DFT results

At the PET-MAD-S 1.6 (machine-learned potential) level, TiRu₃Al₆ in Amm2, #38 shows a formation energy of -0.60 eV/atom.
At the DFT (PBE) level, AlTa in P3m1, #156 (remark: doubtful: it includes the strain energy of another functional's geometry) shows a formation energy of -0.02 eV/atom. Measurements on AlTa (phase not stated) find a formation enthalpy of -19.2 kcal/mol (298 K).